DFT results

We ran DFT-r2SCAN on strontium orthogermanate (Sr₂GeO₄) (I4/mmm) (calculated at 300 K) and found that its third-order anharmonic force in classically sampled thermal configurations as a percent of the harmonic force is 14, its percentage share of four-phonon interactions in the scattering of heat-conducting phonons is 5 and its off-diagonal contribution to lattice thermal conductivity in percent is 3.
When LaSe2 (P21/c) (at 600 K) is calculated with r2SCAN+rVV10, the third-order anharmonic force in classically sampled thermal configurations as a percent of the harmonic force is 23, the percentage share of four-phonon interactions in the scattering of heat-conducting phonons is 12 and the off-diagonal contribution to lattice thermal conductivity in percent is 16.
When C (Fd-3m) (at 300 K) is calculated with DFT-r2SCAN, the third-order anharmonic force in classically sampled thermal configurations as a percent of the harmonic force is 6, the percentage share of four-phonon interactions in the scattering of heat-conducting phonons is 1 and the off-diagonal contribution to lattice thermal conductivity in percent is 0.00.
When GaCrO₃ (C2/c) (calculated at 600 K) is calculated with r2SCAN+U, the third-order anharmonic force in classically sampled thermal configurations as a percent of the harmonic force is 21, the percentage share of four-phonon interactions in the scattering of heat-conducting phonons is 6 and the off-diagonal contribution to lattice thermal conductivity in percent is 4.
When Y₃CrS₆ (Pnnm) (calculated at 600 K) is calculated with DFT-r2SCAN, the third-order anharmonic force in classically sampled thermal configurations as a percent of the harmonic force is 21, the percentage share of four-phonon interactions in the scattering of heat-conducting phonons is 12 and the off-diagonal contribution to lattice thermal conductivity in percent is 27.
When CuAl₂Si₂O₇F₂ (Pnma) (calculated at 600 K) is calculated with DFT-r2SCAN, the third-order anharmonic force in classically sampled thermal configurations as a percent of the harmonic force is 18, the percentage share of four-phonon interactions in the scattering of heat-conducting phonons is 8 and the off-diagonal contribution to lattice thermal conductivity in percent is 19.
We ran DFT-r2SCAN on Ti₈ON₇ (Fm-3m) (calculated at 600 K) and found that its third-order anharmonic force in classically sampled thermal configurations as a percent of the harmonic force is 20 and its percentage share of four-phonon interactions in the scattering of heat-conducting phonons is 11.
We ran DFT-r2SCAN on Cs3P6N11 (P4132) (at 600 K) and found that its third-order anharmonic force in classically sampled thermal configurations as a percent of the harmonic force is 16, its percentage share of four-phonon interactions in the scattering of heat-conducting phonons is 8 and its off-diagonal contribution to lattice thermal conductivity in percent is 36.
When InSiTe₃ (C2/m) (calculated at 600 K) is calculated with r2SCAN+rVV10, the third-order anharmonic force in classically sampled thermal configurations as a percent of the harmonic force is 26, the percentage share of four-phonon interactions in the scattering of heat-conducting phonons is 12 and the off-diagonal contribution to lattice thermal conductivity in percent is 11.
We ran r2SCAN+U on lithium manganate(V) (Li₃MnO₄) (Pmn2₁) (calculated at 600 K) and found that its third-order anharmonic force in classically sampled thermal configurations as a percent of the harmonic force is 28, its percentage share of four-phonon interactions in the scattering of heat-conducting phonons is 15 and its off-diagonal contribution to lattice thermal conductivity in percent is 10.
We ran DFT-r2SCAN on beta-manganese monoboride (calculated at 600 K) and found that its third-order anharmonic force in classically sampled thermal configurations as a percent of the harmonic force is 18, its percentage share of four-phonon interactions in the scattering of heat-conducting phonons is 4 and its off-diagonal contribution to lattice thermal conductivity in percent is 1.
We ran r2SCAN+U on BaV(SO₄)₂ (R-3) (calculated at 600 K) and found that its third-order anharmonic force in classically sampled thermal configurations as a percent of the harmonic force is 18, its percentage share of four-phonon interactions in the scattering of heat-conducting phonons is 19 and its off-diagonal contribution to lattice thermal conductivity in percent is 24.
When Mn3Cr3O8 (C2/m) (at 600 K) is calculated with r2SCAN+U, the third-order anharmonic force in classically sampled thermal configurations as a percent of the harmonic force is 23, the percentage share of four-phonon interactions in the scattering of heat-conducting phonons is 7 and the off-diagonal contribution to lattice thermal conductivity in percent is 5.
We ran DFT-r2SCAN on CoAl₂Cr₃S₈ (R3m) (calculated at 300 K) and found that its third-order anharmonic force in classically sampled thermal configurations as a percent of the harmonic force is 16, its percentage share of four-phonon interactions in the scattering of heat-conducting phonons is 4 and its off-diagonal contribution to lattice thermal conductivity in percent is 1.
We ran DFT-r2SCAN on antipolar orthorhombic zirconium dioxide (calculated at 300 K) and found that its third-order anharmonic force in classically sampled thermal configurations as a percent of the harmonic force is 12, its percentage share of four-phonon interactions in the scattering of heat-conducting phonons is 2 and its off-diagonal contribution to lattice thermal conductivity in percent is 6.
When 3R-molybdenum diselenide (calculated at 300 K) is calculated with r2SCAN+rVV10, the third-order anharmonic force in classically sampled thermal configurations as a percent of the harmonic force is 12, the percentage share of four-phonon interactions in the scattering of heat-conducting phonons is 2 and the off-diagonal contribution to lattice thermal conductivity in percent is 0.00.